First-principles data

When MgCdZn2Sn2O8 [Pm] is calculated with LDA (VWN) (remark: doubtful: it includes the strain energy of another functional's geometry), the energy of mixing from CdZnSnO4 and MgZnSnO4 in the Pmc21 structure is 3.718 meV/atom.